When Ne (neon) [Im3̄m] is calculated with TASK, the CBM effective mass is 0.78 m₀. In experiments on Ne (solid, Fm-3m), the electron mass is 0.5 m_e (from Wannier series of CH3I impurity, impurity exciton spectra).